First-principles data

compound & symmetry & case & method & remark & result \\
\hline
wurtzite AlN & P6$_{3}$mc, hexagonal & Li$_{\mathrm{Al}}$-Be$_{\mathrm{Al}}$ pair, charge -1, spin 1, about C1 symmetry, nucleus: Al with 4 N at 1.85 to 1.92 Å, 3.09 Å from the atom with the most spin & DD-PBE0 on HSE06 geometries & - & ∫(ρ↑ − ρ↓) dV over the atom's Voronoi cell -0.001 electrons \\
BAs (F-43m) with Se on 3.12% of the As sites (1.1×10²¹ cm⁻³) & - & periodic array of neutral dopants, at the undoped r2SCAN lattice, no spin-orbit coupling & LAK on r²SCAN geometries & not checked against measurements & Fermi velocity relative to that of the undoped band, corrected for supercell zone folding 0.94; Bloch character of the unfolded band at the Fermi energy 83 %; Se character of the band at the Fermi surface 7.9 %; host band weight on the substitution site before doping (at the Fermi surface) 1.8 % \\
rocksalt MgO with 2 Zr_Mg and 2 V_Mg per 16 f.u. & - & lowest-energy arrangement found, stress-free relaxation, SG C2/m, pseudocubic axes chosen so a ≤ b ≤ c, single domain at 0 K with strain fixed & r²SCAN+rVV10 with PBEsol's Born charges and ε∞ & this method missed its lab check; r2SCAN+rVV10 misses the rise in permittivity seen in real (Be,Mg)O films & lowest principal static k-value 10.0; intermediate principal component of the diagonalized static dielectric tensor 13.4; maximum principal static relative permittivity 14.9 \\
diamond (C) & - & H$_{\mathrm{i}}$-Va$_{\mathrm{C}}$ pair, net magnetization 0 μB (q = +1), 1 μB (q = 0) & DFT-r2SCAN & may be a broken-symmetry spin state; such energies were too low in their lab check & vertical emission energy for radiative electron capture at charge state +1 4.02 eV; vertical absorption energy for exciting an electron from the defect at charge 0 to the conduction band 4.26 eV; vertical photoluminescence energy for hole capture at charge 0 0.10 eV; vertical absorption energy for exciting a valence band electron to the defect at charge +1 0.34 eV \\
α-cristobalite SiO2(101) with 4.9 single silanols per nm² & - & reaction O-VCl3* + H2O → O-VCl2(OH)* + HCl (co-reactant's ligand exchange; following O-H* + VCl4 → O-VCl3* + HCl; the grafted V is bonded to one O and one OH of the surface), 1.63 nm² cell & r²SCAN+rVV10 & - & TS distance between the V and O atoms that become bonded 1.80 Å; TS distance between the H and O atoms that become bonded 0.99 Å; TS distance between the H and Cl atoms that become bonded 1.37 Å; transition-state interatomic distance of the O–H bond broken in the reaction, smaller of two values 1.51 Å; R(O-H) in the transition-state geometry, longer of the two bonds broken 1.63 Å; d(V–Cl) at the TS (bond cleaved) 3.23 Å \\
a Ga dangling bond (backed by three N) near the interface of HfO2 on GaN(0001) & - & 0.7 Å into the GaN from interface 1, the Ga face, (0001), of GaN against HfO2, total charge 0, reaction: Ga• + NH3 → Ga-NH2 + H & DFT-r2SCAN & one path at one site in one model; the released atom ends up bonded, not free; the products have a lower arrangement; the end differs between HSE06 and r2SCAN; not checked against measurements & ΔE$_{FS}$ vs. DB⁰ + NH$_{3}$(g) 0.76 eV \\
In-Zn-O in the amorphous phase (In:Zn at. ratio 5:1) & - & O atom (bonded to 2 In and 1 Zn; 2.66 Å from the defect) at an O vacancy holding two H (charge 0; as two H on metals; the missing O was bonded to 3 In; nearest metals In at 2.0 Å, In at 2.3 Å, In at 2.5 Å, Zn at 2.9 Å and In at 3.4 Å) & HSE06 on r²SCAN geometries & such values missed their lab check; a learned potential made the glass & ¹⁷O quadrupolar coupling constant C_Q 5.14 MHz \\
baddeleyite-type HfO$_{2}$ & - & W$_{\mathrm{i}}$, net magnetization 0 μB (q = +2), 1 μB (q = +1) & r²SCAN + one-dimensional multiphonon theory with HSE06 coupling & the carrier changes its orbital on the way; from an extrapolated curve; near or past the s-wave limit, so it only shows fast capture; depends on where the coupling is taken; such values missed their lab check badly, and real capture can be far faster & electron capture cross section by direct multiphonon emission at 300 K for the defect in charge state +2 9.4e-14 cm² \\
zinc blende AlN with Li on 12.5% of the cation sites and V on 12.5% of the cation sites & - & stress-free, one quasi-random Al36Li6V6N48 cell & DFT (LDA) & not checked against measurements & a-axis lattice constant 4.364 Å \\
Li/Y co-doped rocksalt ZnO with 8.33% Li and 8.33% Y on the cation sites & - & no applied stress, one SQS realization with cell contents Zn$_{40}$Li$_{4}$Y$_{4}$O$_{48}$ & r²SCAN+rVV10 & - & Zn effective coordination number 5.8; average bond length of Zn 2.131 Å; Y effective coordination number 5.9; average bond length of Y 2.226 Å; Li effective coordination number 5.2; average bond length of Li 2.155 Å \\
surface reaction MoCl$_{5}$(a) → MoCl$_{4}$(a) + Cl(a) on the Si termination of tetragonal MoSi$_{2}$(112) in the presence of 6.5 preadsorbed Cl atoms per nm² & - & supercell area of 1.24 nm² & rev-vdW-DF2 & this method missed its lab check on clean surfaces' barriers; the surface itself rearranges; the layer rearranges into a higher form than its reference, and a lower one may exist; an adsorbed state may be short-lived; the barrier may be far too high, as the path may not begin at the reactant's lowest pose; the saddle has no imaginary mode on a rigid slab; may include a further rebuilding of the surface; the saddle is mainly another motion than the bond's breaking; further bonds break past the saddle & E$_{a}$ from the adsorbed reactant 1.60 eV \\
gaseous CoCl2(CO)3 & - & - & ωB97X-D3(BJ) & - & dipole moment 1.91 D \\
TiAl & P4/mmm & randomly placed interstitial N atoms, 5.9 per 100 lattice sites, atoms at rest, averaged over directions & r²SCAN + Kubo-Greenwood on PBEsol geometries & not checked against measurements & residual electrical resistivity 53.2 μΩ·cm; residual resistivity per unit defect concentration 9.0 μΩ cm per % of sites \\
β-Ga2O3 & C2/m & Co on Ga's site, on the Ga site with 6 O neighbours at a mean 2.00 Å, net spin 2 μB at charge 0 and 3 μB at charge -1, in a metastable form at charge 0 & DD-r²SCAN & a lower electronic state was found; such barriers missed their lab check, and real ones can be far lower & ΔE$_{b}$ for electron capture, q = 0 (classical, from potential energy curves along the configuration coordinate) 0.59 eV; Marcus barrier for conduction-band electron capture by the 0 charge state 0.69 eV \\
clean Cu(100) & - & surface Cu atom (bonded to 8 Cu, and to Cl and Si of the adsorbate; 0.1 Å above the adsorbate-free surface's top heavy atom; one of 2 alike) beside reacted SiHCl3 (split into Cl2HSi (on Cu) and Cl (on Cu)), adsorbed at an areal density of 0.99/nm² & r²SCAN+rVV10 & other products may be lower & shortest Cu-Cu bond distance 2.48 Å; longest Cu–Cu bond length 2.65 Å; Cu–Cl bond length to the adsorbate 2.49 Å; Cu–Si bond length to the adsorbate 2.68 Å \\
Zr–O scission reaction between HCl and a water-solvated zirconium silicate cluster (Zr(OSiH$_{3}$)$_{2}$(OH)-OSiH$_{3}$) & - & 1 M pre-complexed etchant, +3 explicit H2O, new metal-ligand bond forms first & ωB97M-V/C-PCM//B3LYP-D4 & this method missed its lab check; the change with temperature is unreliable; B3LYP-D4 and ωB97M-V disagree, so the saddle may be misplaced; the metal has fewer neighbors than in many solids, so may react far more easily than its film; the metal may hold too few waters; ωB97M-V's barriers on metals are below measured ones; forms with a further bridge, which can be much lower, were left out & log10 of the Eyring rate constant per bond (s⁻¹) at 80 °C and 1 M preassociated etchant 3.3 \\